compound  space group  method  energy spacing of the two uppermost valence bands [eV]
LiYHf2N4  Cmcm  DFT-r2SCAN  0.06
Be<sub>4</sub>H<sub>7</sub>F  Pmn2<sub>1</sub>  DFT-r2SCAN  0.00
C6HOF5  P21/c  r²SCAN+rVV10  0.00
MnCaLiH<sub>8</sub>  I-4  DFT-r2SCAN  1.96
C<sub>10</sub>H<sub>10</sub>O<sub>4</sub>  P-1  r²SCAN+rVV10  0.24
C<sub>17</sub>H<sub>17</sub>N<sub>3</sub>O<sub>2</sub>  Pc  r²SCAN+rVV10  0.00
In<sub>2</sub>S<sub>3</sub>  R-3  DFT-r2SCAN  0.10
InHgPSe  R3m  r²SCAN+rVV10  0.00